crystal, space group, method, result
MnIr3Al2, P-3m1, r2SCAN, formation energy -0.86 eV atom⁻¹
K2TaO3(OH), Cm, HSE06, calculated direct band gap 4.55 eV
Ni4ScB2, C2/c, r2SCAN, mismatch between the occupied Ni d states and those of Pd 0.35 eV
ScBC, P63/mmc, "r2SCAN, at 300 K with vibrations", V(300 K) from r2SCAN with phonon contributions 9.04 Å3/atom